Computed values

According to r2SCAN+rVV10, Zr₄Cu₂Si₅S₃ (space group P4mm) has a formation energy from the elements of -0.97 eV/atom.
At the r2SCAN level, RbPb₂₆Se₂₆F (110) (space group Cm) shows a surface energy γ of 0.20 J m⁻².
According to r2SCAN+rVV10, V_Se⁰ in lutetium cadmium selenide (Lu₂CdSe₄) (space group Imma) (selenium-rich environment) has a ΔEf of 2.76 eV.
According to r2SCAN, the (001) surface of BiCuBr4 (space group P-1) has a surface energy γ of 0.04 J m⁻².
At the DD-r2SCANH with spin-orbit coupling level, silver aluminum sulfide (Ag₃Al₅S₉) (space group Cc) shows a minimum direct energy gap less the fundamental gap with the dielectric-dependent hybrid DD-r²SCANH of 0.12 eV.
According to HSE06, Ba₄CeMn₃(PO₄)₈ (space group C2/m) (remark: the magnetic order is undecided) has a largest local moment of 2.60 Bohr magnetons, a spontaneous magnetization of 0.05 T and a lowest energy among non-FM spin configurations, referenced to FM of -3 meV per magnetic atom.
At the r2SCAN level, Cr₂Si₉C₉P₄ (space group R3m) shows a net spin moment of 0.00 μB per atom.
According to r2SCAN+rVV10, CsAsSeS₅ (space group Pmn2₁) has a calculated band gap Eg of 2.15 eV.
According to PBEsol, cobalt gallium germanide (Co₂GaGe₂) (space group P3̄m1) has a net spin moment of 0.00 μB per atom.
According to r2SCAN, Na₂PtAl₂ intermetallic (space group R3̄m) has a compression modulus of 61 GPa.
At the r2SCAN level, a (010) slab of scandium hafnium nitride (ScHf₂N) (space group C222₁) shows a surface energy γ of 1.77 J m⁻².
At the B3LYP level, Ba₁₅LaAcSn₁₅O₄₈ (space group R3) shows a calculated band gap Eg of 2.84 eV.
According to r2SCAN, RbSrLa(PO₄)₂ (space group P6₄) has a compression modulus of 87 GPa.
According to r2SCAN, ZrSi₂N₄ (space group P3̄m1) has a D_calc of 4.28 g cm⁻³, an energy relative to competing phases of 256 meV per atom and a cohesive energy per atom of 6.08 eV/atom.
According to r2SCAN, the (013) surface of LiFeIr3Al (space group Amm2) has a surface energy γ of 2.58 J m⁻².
According to r2SCAN, gold tantalum sulfide (Au₃TaS₄) (space group P4̄3m) has a volume per atom of 26.1 Å³/atom.
At the HSE06 level, iron platinum phosphide (FePtP₆) (space group Pn3̄) shows a calculated band gap Eg of 0.50 eV.
According to r2SCAN+rVV10, the (001) surface of Na2SrTeI2 (space group Pmmn) (against: InP) has a semilocal IP of 4.87 eV and an electron affinity χ from a semilocal functional of 1.95 eV.
At the HSE06+D3 level, Ba(PF6)2 (space group P-4m2) shows a calculated minimum direct band gap of 10.09 eV, a D_calc of 3.10 g cm⁻³ and an energy relative to competing phases of 7 meV per atom.
According to HSE06+D3, WMo₂Se₂S₁₆ (space group P312) has a net spin moment of 0.00 μB per atom.
According to HSE06+D3, SrCu₂GeS₄ (space group I4̄2m) has a formation energy from the elements of -0.94 eV/atom.
According to r2SCAN+rVV10, InBO3 (space group Cmcm) has a calculated minimum direct band gap of 3.60 eV.
At the r2SCAN+rVV10 level, a (110) slab of tantalum cobalt aluminum antimonide (Ta₂Co₂AlSb) (space group I4̄2d) (spin-paired calculation) shows a surface energy γ of 2.77 J m⁻².
At the r2SCAN level, TbCrSi (space group Pnma) shows a D_calc of 6.73 g cm⁻³, an energy relative to competing phases of 40 meV per atom and a density of states at the Fermi level of 0.12 per eV per atom.
According to r2SCAN, SrCe6O12 (space group R-3) has a volume per atom of 15.4 Å³/atom.
At the r2SCAN level, BaAcCu4 (space group C2/m) shows a formation energy from the elements of -0.07 eV/atom.
At the r2SCAN level, lithium titanium oxide (LiTi₃O₂) (space group P6₃/mmc) shows a volume per atom of 11.9 Å³/atom.
According to r2SCAN, the (031) surface of Ni3B (space group Pnma) (no spin) has a surface energy γ of 2.50 J m⁻².
According to r2SCAN+U, Ni₈CoGe₇Te₈O₄₈ (space group P312) has a modulus of rigidity of 82 GPa and an elastic modulus of 211 GPa.
At the HSE06 level, Ba5MgSc2Mo2O15 (space group R-3m) shows a formation energy from the elements of -2.89 eV/atom.
According to an independent-particle absorption spectrum (r2SCAN, shifted to HSE06's gap), Sr2PtO4 (space group Pbca) (gap: HSE06, wavelength: 589, thickness: 500) has a calculated offset of the absorption edge above Eg of 0.20 eV, a refractive index at 589 nm of 2.65 and a 589 nm birefringence of 0.479.
At the r2SCAN level, yttrium molybdenum antimonide (Y₆MoSb₂) (space group P6̄2m) shows a volume per atom of 28.1 Å³/atom.